C₈H₈N₄O₂ in P2₁/c, pressure: 1.5 GPa
functional: HSE06+D3
maximum distance from H to its first-shell neighbors: 1.092 Å
volume change: -7.349 %

C₁₈H₁₂N₄ in P1̄
functional: HSE06+D3
maximum distance from H to its first-shell neighbors: 1.093 Å

C16H14IN3S2 in P1
functional: r2SCAN+D3(BJ)
maximum distance from H to its first-shell neighbors: 1.091 Å

C₁₀H₈N₆ in P2₁, pressure: 1.5 GPa
functional: HSE06+D3
maximum distance from H to its first-shell neighbors: 1.083 Å
volume change: -9.443 %

C₇H₄Cl₂O in P2₁, -1.5% biaxial strain parallel to (001)
functional: HSE06+D3
maximum distance from H to its first-shell neighbors: 1.105 Å
strain perpendicular to the (001) plane: 1.963 %

oxammite (C₂H₁₀N₂O₅), +2.4% biaxial strain parallel to (100)
functional: HSE06+D3
maximum distance from H to its first-shell neighbors: 1.037 Å
strain perpendicular to the (100) plane: -1.651 %

C10H7N3 in P-1
functional: r2SCAN+D3(BJ)
maximum distance from H to its first-shell neighbors: 1.083 Å

C₁₂H₁₂Br₂Cl₂CuN₂ in P1̄, +1.5% biaxial strain parallel to (001)
functional: HSE06+D3
maximum distance from H to its first-shell neighbors: 1.093 Å

C8H16N2O8S2 in P-1, at 1.5 GPa
functional: HSE06+D3
maximum distance from H to its first-shell neighbors: 1.335 Å
volume change: -5.707 %

C₆H₁₁NSe₅ in P1, pressure: 8 GPa
functional: HSE06+D3
maximum distance from H to its first-shell neighbors: 1.507 Å
volume change: -25.54 %

C₁₆H₆Cl₂N₄ in P2₁/c, pressure: 2 GPa
functional: r2SCAN+D3(BJ)
maximum distance from H to its first-shell neighbors: 1.082 Å
volume change: -10.34 %

C₁₀H₁₀Cl₂CdN₆O₂ in P1̄, +2.4% biaxial strain parallel to (001)
functional: HSE06+D3
maximum distance from H to its first-shell neighbors: 1.084 Å

C₁₂H₆N₂O₂S₂ in P2₁/c, pressure: 2 GPa
functional: r2SCAN+D3(BJ)
maximum distance from H to its first-shell neighbors: 1.079 Å
volume change: -9.251 %

C₈H₁₈N₂Te₄ in C2/m, +0.75% biaxial strain parallel to (100)
functional: r2SCAN+D3(BJ)
maximum distance from H to its first-shell neighbors: 1.096 Å

C₂H₄N₂O₂ in P2₁/c, pressure: 1.5 GPa
functional: HSE06+D3
maximum distance from H to its first-shell neighbors: 1.092 Å
volume change: -6.621 %

C₆H₈O₂ in C2/c, pressure: 8 GPa
functional: r2SCAN+D3(BJ)
maximum distance from H to its first-shell neighbors: 1.083 Å
volume change: -23.53 %

C7H3ClN2O2 in P-1, +0.75% biaxial strain in the (001) plane
functional: HSE06+D3
maximum distance from H to its first-shell neighbors: 1.084 Å
strain perpendicular to the (001) plane: -0.503 %

C12H10CuN12 in P-1
functional: r2SCAN+D3(BJ)
maximum distance from H to its first-shell neighbors: 1.083 Å

C₄H₁₂Ag₂N₄O₈Pt in P2₁/c, pressure: 1 GPa
functional: HSE06+D3
maximum distance from H to its first-shell neighbors: 1.019 Å
volume change: -5.372 %

C20H10N2 in P-1, at 6 GPa
functional: r2SCAN+D3(BJ)
maximum distance from H to its first-shell neighbors: 1.082 Å
volume change: -19.03 %